First-principles data

Formula & Space group & Functional & Spin magnetic moment μ$_S$ on the copper atom [μ_B] \\
\hline
monoclinic CuHgO$_6$Se$_2$ & P2$_1$/c & revPBE+D3 & 0.60 \\
monoclinic CdCuO$_6$Se$_2$ & P2$_1$/c & vdW-DF3-opt2 & 0.58 \\